According to optB88-vdW, Ta2CrRu [P4/mmm] (remark: without LO-TO splitting) has a highest-frequency Γ mode without LO–TO splitting of 285 1/cm. According to PET-OMat-S (machine-learned potential), SrAuP [P63/mmc, hexagonal] (cell parameters taken from SrAuAs) (remark: without LO-TO splitting) has a highest-frequency Γ mode without LO–TO splitting of 152 1/cm. At the PBEsol level, Ba2MgS2Br2 [I4/mmm] (-2% biaxial strain in the (100) plane) (remark: without LO-TO splitting) shows a highest-frequency Γ mode without LO–TO splitting of 429 1/cm. At the LDA level, FeSi2 [P4/mmm] (-0.8% biaxial strain in the (001) plane) (remark: without LO-TO splitting) shows a highest-frequency Γ mode without LO–TO splitting of 560 1/cm. According to r²SCAN, SrMgNI [P63mc, hexagonal] (remark: without LO-TO splitting) has a highest-frequency Γ mode without LO–TO splitting of 475 1/cm. At the PET-OMat-S (machine-learned potential) level, TiTa4Mo [C2/m, monoclinic] (+1.5% axial strain along [100] at fixed cross-section) (remark: without LO-TO splitting) shows a highest-frequency Γ mode without LO–TO splitting of 219 1/cm. According to MACE-MPA-0 (machine-learned potential), Y2RuNiZn [Imm2] (+2% biaxial strain in the (001) plane) (remark: without LO-TO splitting) has a highest-frequency Γ mode without LO–TO splitting of 186 1/cm. At the PBEsol level, BaSrCa2Li [P4/mmm, tetragonal] (remark: without LO-TO splitting) shows a highest-frequency Γ mode without LO–TO splitting of 320 1/cm.